DFT results

crystal & symmetry & system & functional & result \\
\hline
Hf$_{4}$Zr$_{3}$C$_{3}$N$_{4}$ & I4mm & +2% uniaxial strain parallel to [100] & DFT-PBE & average volume per atom 12.4 Å3/atom \\
IrCo$_{3}$ & P$\bar{6}$m2 & - & DFT-PBEsol & net magnetization 1.32 μ_B/atom \\
Er$_{3}$Mn$_{3}$Sb$_{4}$ & Fdd2 & - & DFT-PBE & lattice constant a 13.68 Å; unit-cell edge length b 13.92 Å; unit-cell parameter c 9.751 Å \\
CsCl-type ScPt & - & - & DFT-r2SCAN & density of states within about 0.2 eV of the Fermi energy 0.515 states/eV per atom; mean carrier speed at the Fermi energy 8.497 10⁵ m/s; G$_{Hill}$ 45.71 GPa; VRH-averaged elastic modulus E 124.5 GPa; elastic constant C$_{11}$ 196.7 GPa; elastic constant C$_{12}$ 126.8 GPa \\